Calculations on Na5C3N6 (space group Im-3m) with optB86b-vdW (remark: doubtful) yield a DOS near E<sub>F</sub> (about ±0.4 eV) of 0.363 states/eV per atom. With vdW-DF-C09, we obtain for neutral antisite In on the Au sublattice (next to 3 Ag, 6 Au and 2 In) in InAgAu<sub>3</sub> (space group P3m1) (30-atom cell) (remark: doubtful) a DOS near E<sub>F</sub> (about ±0.4 eV) of 0.356 states/eV per atom. With DFT-PBEsol, we obtain for Ga<sub>12</sub>Al<sub>2</sub>Li<sub>21</sub> (space group R-3) (far pair) a DOS near E<sub>F</sub> (about ±0.4 eV) of 0.181 states/eV per atom and a defect pairing energy (negative when pairing is favourable) of 0.004 eV. With DFT-PBE, we obtain for a neutral interstitial N atom in CsCl-type ruthenium monoaluminide (32-atom cell) (remark: doubtful) a DOS near E<sub>F</sub> (about ±0.4 eV) of 0.674 states/eV per atom. Calculations on NbTa<sub>2</sub>TiO<sub>8</sub> (space group C2/m) with PBEsol+U yield a DOS near E<sub>F</sub> (about ±0.4 eV) of 0.439 states/eV per atom. Calculations on Mo<sub>3</sub>TaS<sub>8</sub> (space group Pmm2) with r2SCAN+D3(BJ) yield a DOS near E<sub>F</sub> (about ±0.4 eV) of 0.210 states/eV per atom. With DFT-PBE, we obtain for a Ge substitutional on Si (next to 5 Si and 5 W) in MoW<sub>3</sub>Si<sub>8</sub> (space group Pmmm) (1 in 16) a DOS near E<sub>F</sub> (about ±0.4 eV) of 0.146 states/eV per atom. Calculations on Sr5Si2Se (space group P4/mmm) with r2SCAN+rVV10 yield a DOS near E<sub>F</sub> (about ±0.4 eV) of 0.586 states/eV per atom. With DFT-PBE, we obtain for an O substitutional on C in Hf<sub>2</sub>CSn MAX phase (1 in 8) a DOS near E<sub>F</sub> (about ±0.4 eV) of 0.358 states/eV per atom. With DFT (LDA), we obtain for AlInAsSb (space group R3m) a DOS near E<sub>F</sub> (about ±0.4 eV) of 0.427 states/eV per atom. Calculations on the neutral Zr self-interstitial in Zr<sub>4</sub>HfC<sub>2</sub>N<sub>3</sub> (space group Cm) (30-atom cell) with DFT-r2SCAN yield a DOS near E<sub>F</sub> (about ±0.4 eV) of 0.264 states/eV per atom. Calculations on a neutral Cu vacancy in CuAgEu<sub>2</sub>P<sub>2</sub> (space group P-6m2) (24-atom cell) with DFT-PBEsol yield a DOS near E<sub>F</sub> (about ±0.4 eV) of 1.124 states/eV per atom, a spin polarisation near the Fermi level of 86.04 %, a total magnetization of the cell of 55.12 Bohr magnetons and a max. atomic spin moment m<sub>s</sub> of 6.532 Bohr magnetons.